When the (010) surface of Hf2Ti2CN in Cmmm (3.8 Å film) is calculated with rev-vdW-DF2, the vacuum work function is 3.77 eV.